Simulation summary

silver diffusion along the (11-22)[1-100] symmetric tilt grain boundary in hexagonal close-packed ruthenium was studied in r2SCAN meta-GGA (remark: this method missed its lab check), where its substitutional silver energy relative to the most stable silver state there equals 0.00 eV and its energy of the Ag_Ru–V_Ru pair relative to the most stable Ag state there equals 1.88 eV.